Q: What does HSE give for ZnCu₂GeTe₃Se in P1?
A: The E_mix (ref. Cu₂ZnGeTe₄ and Cu₂ZnGeSe₄, both I-4) is 10.49 meV atom⁻¹.